Computed values

DFT-r2SCAN run on amorphous Se₃₆Ge₃₃Te₃₁ (remark: a learned potential made the glass) finished: static dielectric constant ε0 = 13.966
DFT-r2SCAN run on amorphous Si61Al30Zr9 oxynitride with 51% N (remark: a learned potential made the glass) finished: static dielectric constant ε0 = 8.843
DFT-r2SCAN run on amorphous Si₀.₅₁Al₀.₃₉Zr₀.₁O₀.₉₂N₀.₅₉ (remark: a learned potential made the glass) finished: static dielectric constant ε0 = 8.889
DFT-r2SCAN run on amorphous Si29Ge8Se63 (remark: a learned potential made the glass) finished: static dielectric constant ε0 = 6.858
DFT-r2SCAN run on amorphous SiO₂-Nb₂O₅-ZrO₂ (molar ratio 74.9:11.7:13.4) (remark: a learned potential made the glass) finished: static dielectric constant ε0 = 6.494
r²SCAN+rVV10 run on amorphous Se₅₄Te₂₅Si₁₅Ge₆ (remark: a learned potential made the glass) finished: static dielectric constant ε0 = 11.1
DFT-r2SCAN run on amorphous Se₇₉As₈Ge₈Sb₅ (remark: a learned potential made the glass) finished: static dielectric constant ε0 = 9.662
DFT-r2SCAN run on amorphous SnO₂-HfO₂ (27 mol% HfO₂, balance SnO₂) (remark: a learned potential made the glass) finished: static dielectric constant ε0 = 16.326